r2SCAN gives orthorhombic Pt3PdSi2 (space group Pmc2_1) a quadrupole asymmetry parameter for palladium of 0.28. HSE06 predicts that an As-on-Cd antisite in chalcopyrite CdSiAs2 (remark: further charges may be stable) has a (0/+1) thermodynamic transition level above the valence band edge of 0.90 eV, a (0/+1) thermodynamic transition level below the conduction band edge of 0.53 eV, a (−1/0) thermodynamic transition level above the valence band edge of 1.18 eV and a (−1/0) thermodynamic transition level below the conduction band edge of 0.25 eV.